First-principles data

Q: What does PBE give for LaY3Co4Si4 in P4mm?
A: The magnetization M is 0.10 μ_B/atom.

Q: What does PBEsol give for Ru₂CoNi in P6̄m2?
A: The magnetization M is 0.20 μ_B/atom.

Q: What does revPBE give for GaVCGe in R3m?
A: The magnetization M is 0.11 μ_B/atom.

Task: estimate the PBE result for CaRuO₂Se in P4/mmm (under 5 GPa pressure) (remark: doubtful).
Answer: magnetization M 0.11 μ_B/atom